formula, symmetry, system, functional, result
antiperovskite Mg3BiN, -, -, r²SCAN+rVV10, density ρ 5.83 g/cm3; decomposition energy ΔEd (compound minus competing phases) -30 meV atom⁻¹; cohesive energy Ec 3.22 eV atom⁻¹
Li4TeO5, I4/m, -, DFT-r2SCAN, density ρ 4.27 g/cm3; decomposition energy ΔEd (compound minus competing phases) 21 meV atom⁻¹; cohesive energy Ec 4.16 eV atom⁻¹
TiWCl6, P-31m, -, r²SCAN+U+rVV10, density ρ 3.71 g/cm3; decomposition energy ΔEd (compound minus competing phases) 35 meV atom⁻¹
Bi4CuRh4SnIr3Te3Se8, R3, -, r²SCAN+rVV10, density ρ 10.07 g/cm3; decomposition energy ΔEd (compound minus competing phases) 23 meV atom⁻¹; cohesive energy Ec 4.30 eV atom⁻¹
LiCd5As3Se, Ibca, -, r²SCAN+rVV10, density ρ 5.87 g/cm3; decomposition energy ΔEd (compound minus competing phases) 33 meV atom⁻¹; cohesive energy Ec 2.38 eV atom⁻¹
HfZrRh2Sb2, P-4m2, -, DFT-r2SCAN, density ρ 9.64 g/cm3; decomposition energy ΔEd (compound minus competing phases) 0 meV atom⁻¹; cohesive energy Ec 5.77 eV atom⁻¹
Mo4Ga3Al17, R32, -, DFT-r2SCAN, density ρ 4.79 g/cm3; decomposition energy ΔEd (compound minus competing phases) 20 meV atom⁻¹; cohesive energy Ec 4.07 eV atom⁻¹; total density of states (TDOS) at EF 0.23 per eV per atom
Ni(BrO3)2, P2_1, -, r²SCAN+U, density ρ 4.12 g/cm3; decomposition energy ΔEd (compound minus competing phases) 86 meV atom⁻¹
CaTcRuGe2, I-4m2, -, DFT-r2SCAN, density ρ 6.99 g/cm3; decomposition energy ΔEd (compound minus competing phases) 56 meV atom⁻¹; cohesive energy Ec 4.90 eV atom⁻¹; total density of states (TDOS) at EF 0.52 per eV per atom
CuBeSi3, P3m1, NSP calculation, DFT-r2SCAN, density ρ 3.29 g/cm3; cohesive energy Ec 4.32 eV atom⁻¹; total density of states (TDOS) at EF 0.099 per eV per atom
CrTiO3, Cc, -, r²SCAN+U, density ρ 4.80 g/cm3
Ba8AgP5, P21/m, -, r²SCAN+rVV10, density ρ 4.41 g/cm3; decomposition energy ΔEd (compound minus competing phases) 61 meV atom⁻¹; cohesive energy Ec 3.86 eV atom⁻¹